Calculated properties

| crystal | space group | theory | remark | total magnetic moment per atom [μB per atom] |
|---|---|---|---|---|
| CaMgMn2Ge2 | P4mm | r²SCAN | - | 0.00 |
| Pb2BrF3 | P-3m1 | optB86b-vdW | - | 0.00 |
| LaVN2 (lanthanum vanadium nitride) | P4/nmm, #129 | GGA-PBE | - | 0.00 |
| SrFe2O4 (strontium iron oxide) | Cc, #9 | r²SCAN | - | 0.00 |
| RbCo2O3(TeO3) | R3, #146 | r2SCAN+rVV10 | the magnetic order is undecided | 0.00 |
| Cs2LiCeBr6 (cesium lithium cerium bromide) | Fm-3m, #225 | r²SCAN | - | 0.10 |
| NaYGeO4 | Pnma, #62 | r²SCAN | - | 0.00 |
| Pb2GaF7 (lead gallium fluoride) | I-42d, #122 | GGA-PBE | - | 0.00 |